Computed values

With r2SCAN+rVV10, we obtain for the reaction TiBr4 → TiBr3* + Br* at a full inhibitor layer of aniline (bound by aniline → C6H6N* + ½ H2; 1.9 per nm²), less one molecule per cell, on pristine Ru(0001) (1.57 nm² cell) (remark: not checked against measurements; other bonds change too) a reaction energy (from the separated reactants to the adsorbed products) of -4.66 eV.
With optB88-vdW//r2SCAN+rVV10, we obtain for the reaction C8H10N* + H2O → PhNMe2 + OH* at a full inhibitor layer of N,N-dimethylaniline (bound by PhNMe2 → C8H10N* + ½ H2; 2.0 per nm²) on pristine W(110) (1.48 nm² cell) (remark: r2SCAN+rVV10 missed its lab check on layers' densities and losses) a reaction energy (from the separated reactants to the adsorbed products) of -0.30 eV, a reaction energy (from the separated reactants to the separated products) of 1.06 eV and a desorption energy of the gaseous product of 1.36 eV.